Calculated properties

DFT-r2SCAN predicts that MgCoCrS4 (No. 74) (temperature: 300) (remark: without scattering by spins) has a κL along the highest-κ direction at 300 K (r2SCAN, BTE) of 19.96 W/m-K, a lattice contribution to the thermal conductivity at 300 K (directional average, single isotope per element, r2SCAN + BTE) of 20.00 W/m-K, a lattice thermal conductivity along the a axis at 300 K from the Boltzmann transport equation with r2SCAN of 19.94 W/m-K, a κph(300 K) parallel to b from the Peierls–Boltzmann equation at the r²SCAN level of 19.96 W/m-K and a lattice thermal conductivity along [001] at 300 K obtained by solving the BTE with r2SCAN force constants of 19.18 W/m-K.
r2SCAN+rVV10 gives CdAl2SiN4 (No. 62) a κL along the highest-κ direction at 300 K (r2SCAN, BTE) of 41.68 W/m-K.
DFT-r2SCAN predicts that cubic Lu2O3 (temperature: 300) has a κL along the highest-κ direction at 300 K (r2SCAN, BTE) of 13.79 W/m-K, a lattice contribution to the thermal conductivity at 300 K (directional average, single isotope per element, r2SCAN + BTE) of 13.85 W/m-K, a 4ph scattering rate Γ_4ph normalised by the total rate for heat-carrying modes at 300 K (BTE with r2SCAN force constants) of 2.0 %, a mean free path above which phonons carry half of the heat at 300 K (Boltzmann transport, r²SCAN) of 157.7 nm, a lattice thermal conductivity along the a axis at 300 K from the Boltzmann transport equation with r2SCAN of 13.79 W/m-K and a κph(300 K) parallel to b from the Peierls–Boltzmann equation at the r²SCAN level of 13.79 W/m-K. When Lu2O3 (Ia-3) is measured, the thermal conductivity is 12.5 W/(m K) (bixbyite, 298 K).
DFT-r2SCAN gives NaMoO2 (P-1) (temperature: 300) a κL along the highest-κ direction at 300 K (r2SCAN, BTE) of 17.60 W/m-K, a lattice contribution to the thermal conductivity at 300 K (directional average, single isotope per element, r2SCAN + BTE) of 13.38 W/m-K, a 4ph scattering rate Γ_4ph normalised by the total rate for heat-carrying modes at 300 K (BTE with r2SCAN force constants) of 7.9 %, a mean free path above which phonons carry half of the heat at 300 K (Boltzmann transport, r²SCAN) of 42.2 nm, a lattice thermal conductivity along the a axis at 300 K from the Boltzmann transport equation with r2SCAN of 17.59 W/m-K and a κph(300 K) parallel to b from the Peierls–Boltzmann equation at the r²SCAN level of 15.24 W/m-K.
DFT-r2SCAN gives GeRuO4 (No. 65) (temperature: 300) (remark: without scattering by spins) a κL along the highest-κ direction at 300 K (r2SCAN, BTE) of 63.68 W/m-K, a lattice contribution to the thermal conductivity at 300 K (directional average, single isotope per element, r2SCAN + BTE) of 49.75 W/m-K, a lattice thermal conductivity along the a axis at 300 K from the Boltzmann transport equation with r2SCAN of 38.07 W/m-K, a κph(300 K) parallel to b from the Peierls–Boltzmann equation at the r²SCAN level of 39.37 W/m-K and a lattice thermal conductivity along [001] at 300 K obtained by solving the BTE with r2SCAN force constants of 63.68 W/m-K.
DFT-r2SCAN predicts that NaPa3O8 (No. 221) (temperature: 300) has a κL along the highest-κ direction at 300 K (r2SCAN, BTE) of 7.91 W/m-K, a lattice contribution to the thermal conductivity at 300 K (directional average, single isotope per element, r2SCAN + BTE) of 7.92 W/m-K, a 4ph scattering rate Γ_4ph normalised by the total rate for heat-carrying modes at 300 K (BTE with r2SCAN force constants) of 5.6 %, a mean free path above which phonons carry half of the heat at 300 K (Boltzmann transport, r²SCAN) of 15.4 nm, a lattice thermal conductivity along the a axis at 300 K from the Boltzmann transport equation with r2SCAN of 7.91 W/m-K and a κph(300 K) parallel to b from the Peierls–Boltzmann equation at the r²SCAN level of 7.91 W/m-K.
DFT-r2SCAN gives AgMg2AlS4 (I-42m) a κL along the highest-κ direction at 300 K (r2SCAN, BTE) of 3.82 W/m-K.
r2SCAN+rVV10 gives 3R-MoS2 (R3m) (temperature: 300) a κL along the highest-κ direction at 300 K (r2SCAN, BTE) of 100.63 W/m-K, a lattice contribution to the thermal conductivity at 300 K (directional average, single isotope per element, r2SCAN + BTE) of 80.54 W/m-K, a 4ph scattering rate Γ_4ph normalised by the total rate for heat-carrying modes at 300 K (BTE with r2SCAN force constants) of 1.6 %, a mean free path above which phonons carry half of the heat at 300 K (Boltzmann transport, r²SCAN) of 151.5 nm, a lattice thermal conductivity along the a axis at 300 K from the Boltzmann transport equation with r2SCAN of 100.63 W/m-K and a κph(300 K) parallel to b from the Peierls–Boltzmann equation at the r²SCAN level of 100.63 W/m-K. In the lab, MoS2 (P63/mmc) shows a thermal conductivity of 50 W/(m K) (in the basal plane, bulk).
DFT-r2SCAN predicts that Be2GeSiN4 (No. 26) has a κL along the highest-κ direction at 300 K (r2SCAN, BTE) of 149.75 W/m-K.
r2SCAN+rVV10 predicts that MgIn2SnAs4 (No. 121) has a κL along the highest-κ direction at 300 K (r2SCAN, BTE) of 12.66 W/m-K.
DFT-r2SCAN predicts that Ca2MgS3 (P-3m1) (temperature: 300, grain: 20) has a κL along the highest-κ direction at 300 K (r2SCAN, BTE) of 10.12 W/m-K, a lattice contribution to the thermal conductivity at 300 K (directional average, single isotope per element, r2SCAN + BTE) of 9.11 W/m-K, a 4ph scattering rate Γ_4ph normalised by the total rate for heat-carrying modes at 300 K (BTE with r2SCAN force constants) of 18.7 %, a mean free path above which phonons carry half of the heat at 300 K (Boltzmann transport, r²SCAN) of 16.0 nm, a lattice thermal conductivity along the a axis at 300 K from the Boltzmann transport equation with r2SCAN of 8.22 W/m-K and a κph(300 K) parallel to b from the Peierls–Boltzmann equation at the r²SCAN level of 8.22 W/m-K.
r2SCAN+rVV10 gives TiOS (I4/m) (temperature: 300) a κL along the highest-κ direction at 300 K (r2SCAN, BTE) of 5.07 W/m-K, a lattice contribution to the thermal conductivity at 300 K (directional average, single isotope per element, r2SCAN + BTE) of 3.46 W/m-K, a 4ph scattering rate Γ_4ph normalised by the total rate for heat-carrying modes at 300 K (BTE with r2SCAN force constants) of 11.0 %, a mean free path above which phonons carry half of the heat at 300 K (Boltzmann transport, r²SCAN) of 20.4 nm, a lattice thermal conductivity along the a axis at 300 K from the Boltzmann transport equation with r2SCAN of 2.64 W/m-K and a κph(300 K) parallel to b from the Peierls–Boltzmann equation at the r²SCAN level of 2.64 W/m-K.
r2SCAN+rVV10 predicts that CdP (No. 61) (temperature: 300) has a κL along the highest-κ direction at 300 K (r2SCAN, BTE) of 2.55 W/m-K, a lattice contribution to the thermal conductivity at 300 K (directional average, single isotope per element, r2SCAN + BTE) of 2.31 W/m-K, a 4ph scattering rate Γ_4ph normalised by the total rate for heat-carrying modes at 300 K (BTE with r2SCAN force constants) of 16.1 %, a mean free path above which phonons carry half of the heat at 300 K (Boltzmann transport, r²SCAN) of 49.6 nm, a lattice thermal conductivity along the a axis at 300 K from the Boltzmann transport equation with r2SCAN of 2.01 W/m-K and a κph(300 K) parallel to b from the Peierls–Boltzmann equation at the r²SCAN level of 2.30 W/m-K.
DFT-r2SCAN gives Be2SnGeP4 (No. 115) (temperature: 300) a κL along the highest-κ direction at 300 K (r2SCAN, BTE) of 58.93 W/m-K, a lattice contribution to the thermal conductivity at 300 K (directional average, single isotope per element, r2SCAN + BTE) of 58.41 W/m-K, a 4ph scattering rate Γ_4ph normalised by the total rate for heat-carrying modes at 300 K (BTE with r2SCAN force constants) of 5.5 %, a mean free path above which phonons carry half of the heat at 300 K (Boltzmann transport, r²SCAN) of 149.9 nm, a lattice thermal conductivity along the a axis at 300 K from the Boltzmann transport equation with r2SCAN of 58.93 W/m-K and a κph(300 K) parallel to b from the Peierls–Boltzmann equation at the r²SCAN level of 58.93 W/m-K.
DFT-r2SCAN predicts that HfSnO4 (Pmmm) (temperature: 300, grain: 20) has a κL along the highest-κ direction at 300 K (r2SCAN, BTE) of 37.03 W/m-K, a lattice contribution to the thermal conductivity at 300 K (directional average, single isotope per element, r2SCAN + BTE) of 27.39 W/m-K, a 4ph scattering rate Γ_4ph normalised by the total rate for heat-carrying modes at 300 K (BTE with r2SCAN force constants) of 4.6 %, a mean free path above which phonons carry half of the heat at 300 K (Boltzmann transport, r²SCAN) of 52.7 nm, a lattice thermal conductivity along the a axis at 300 K from the Boltzmann transport equation with r2SCAN of 22.94 W/m-K and a κph(300 K) parallel to b from the Peierls–Boltzmann equation at the r²SCAN level of 20.48 W/m-K.
DFT-r2SCAN gives Al2CS (No. 122) (temperature: 300) a κL along the highest-κ direction at 300 K (r2SCAN, BTE) of 69.37 W/m-K, a lattice contribution to the thermal conductivity at 300 K (directional average, single isotope per element, r2SCAN + BTE) of 65.75 W/m-K, a 4ph scattering rate Γ_4ph normalised by the total rate for heat-carrying modes at 300 K (BTE with r2SCAN force constants) of 5.4 %, a mean free path above which phonons carry half of the heat at 300 K (Boltzmann transport, r²SCAN) of 129.7 nm, a lattice thermal conductivity along the a axis at 300 K from the Boltzmann transport equation with r2SCAN of 62.16 W/m-K and a κph(300 K) parallel to b from the Peierls–Boltzmann equation at the r²SCAN level of 62.16 W/m-K.
DFT-r2SCAN predicts that CdIn4P4S (R3m) (temperature: 300) has a κL along the highest-κ direction at 300 K (r2SCAN, BTE) of 23.20 W/m-K, a lattice contribution to the thermal conductivity at 300 K (directional average, single isotope per element, r2SCAN + BTE) of 21.48 W/m-K, a 4ph scattering rate Γ_4ph normalised by the total rate for heat-carrying modes at 300 K (BTE with r2SCAN force constants) of 23.1 %, a mean free path above which phonons carry half of the heat at 300 K (Boltzmann transport, r²SCAN) of 206.2 nm, a lattice thermal conductivity along the a axis at 300 K from the Boltzmann transport equation with r2SCAN of 23.20 W/m-K and a κph(300 K) parallel to b from the Peierls–Boltzmann equation at the r²SCAN level of 23.20 W/m-K.
DFT-r2SCAN predicts that InS (No. 58) has a κL along the highest-κ direction at 300 K (r2SCAN, BTE) of 8.80 W/m-K.
DFT-r2SCAN predicts that YScH2O2 (No. 115) (temperature: 300) has a κL along the highest-κ direction at 300 K (r2SCAN, BTE) of 11.82 W/m-K, a lattice contribution to the thermal conductivity at 300 K (directional average, single isotope per element, r2SCAN + BTE) of 11.08 W/m-K, a 4ph scattering rate Γ_4ph normalised by the total rate for heat-carrying modes at 300 K (BTE with r2SCAN force constants) of 4.8 %, a mean free path above which phonons carry half of the heat at 300 K (Boltzmann transport, r²SCAN) of 45.8 nm, a lattice thermal conductivity along the a axis at 300 K from the Boltzmann transport equation with r2SCAN of 11.82 W/m-K and a κph(300 K) parallel to b from the Peierls–Boltzmann equation at the r²SCAN level of 11.82 W/m-K.
r2SCAN+rVV10 gives HgCdS2 (No. 115) (temperature: 300) a κL along the highest-κ direction at 300 K (r2SCAN, BTE) of 1.13 W/m-K, a lattice contribution to the thermal conductivity at 300 K (directional average, single isotope per element, r2SCAN + BTE) of 0.97 W/m-K, a 4ph share of heat-carrying phonon scattering at T = 300 K in vdW-corrected r2SCAN of 45 %, a mean free path above which phonons carry half of the heat at 300 K (Boltzmann transport, r²SCAN) of 5.5 nm, a lattice thermal conductivity along the a axis at 300 K from the Boltzmann transport equation with r2SCAN of 1.13 W/m-K and a κph(300 K) parallel to b from the Peierls–Boltzmann equation at the r²SCAN level of 1.13 W/m-K.
DFT-r2SCAN gives ZnGeN2 (No. 122) (temperature: 300) a κL along the highest-κ direction at 300 K (r2SCAN, BTE) of 69.29 W/m-K, a lattice contribution to the thermal conductivity at 300 K (directional average, single isotope per element, r2SCAN + BTE) of 70.13 W/m-K, a 4ph scattering rate Γ_4ph normalised by the total rate for heat-carrying modes at 300 K (BTE with r2SCAN force constants) of 3.4 %, a mean free path above which phonons carry half of the heat at 300 K (Boltzmann transport, r²SCAN) of 314.2 nm, a lattice thermal conductivity along the a axis at 300 K from the Boltzmann transport equation with r2SCAN of 61.64 W/m-K and a κph(300 K) parallel to b from the Peierls–Boltzmann equation at the r²SCAN level of 61.64 W/m-K.
DFT-r2SCAN gives Be3WN4 (No. 215) (temperature: 300) a κL along the highest-κ direction at 300 K (r2SCAN, BTE) of 54.41 W/m-K, a lattice contribution to the thermal conductivity at 300 K (directional average, single isotope per element, r2SCAN + BTE) of 55.78 W/m-K, a 4ph scattering rate Γ_4ph normalised by the total rate for heat-carrying modes at 300 K (BTE with r2SCAN force constants) of 3.4 %, a mean free path above which phonons carry half of the heat at 300 K (Boltzmann transport, r²SCAN) of 149.6 nm, a lattice thermal conductivity along the a axis at 300 K from the Boltzmann transport equation with r2SCAN of 54.41 W/m-K and a κph(300 K) parallel to b from the Peierls–Boltzmann equation at the r²SCAN level of 54.41 W/m-K.
DFT-r2SCAN predicts that Be2PN3 (No. 36) (temperature: 300) has a κL along the highest-κ direction at 300 K (r2SCAN, BTE) of 137.37 W/m-K, a lattice contribution to the thermal conductivity at 300 K (directional average, single isotope per element, r2SCAN + BTE) of 114.86 W/m-K, a 4ph scattering rate Γ_4ph normalised by the total rate for heat-carrying modes at 300 K (BTE with r2SCAN force constants) of 2.8 %, a mean free path above which phonons carry half of the heat at 300 K (Boltzmann transport, r²SCAN) of 135.0 nm, a lattice thermal conductivity along the a axis at 300 K from the Boltzmann transport equation with r2SCAN of 96.56 W/m-K and a κph(300 K) parallel to b from the Peierls–Boltzmann equation at the r²SCAN level of 110.03 W/m-K.
DFT-r2SCAN gives BaYbFe6Pt2Sb24 (No. 148) (temperature: 300) a κL along the highest-κ direction at 300 K (r2SCAN, BTE) of 1.46 W/m-K, a lattice contribution to the thermal conductivity at 300 K (directional average, single isotope per element, r2SCAN + BTE) of 1.36 W/m-K, a 4ph scattering rate Γ_4ph normalised by the total rate for heat-carrying modes at 300 K (BTE with r2SCAN force constants) of 12.7 %, a mean free path above which phonons carry half of the heat at 300 K (Boltzmann transport, r²SCAN) of 10.0 nm, a lattice thermal conductivity along the a axis at 300 K from the Boltzmann transport equation with r2SCAN of 1.30 W/m-K and a κph(300 K) parallel to b from the Peierls–Boltzmann equation at the r²SCAN level of 1.30 W/m-K.